Ir$_2$CuAl$_4$ (R$\bar{3}$m) by mBEEF (remark: doubtful: it includes the strain energy of another functional's geometry) → heat of formation -0.80 eV/atom
Pd$_2$HfGe$_2$ (I4/mmm) by MS2 (remark: doubtful: it includes the strain energy of another functional's geometry) → heat of formation -0.52 eV/atom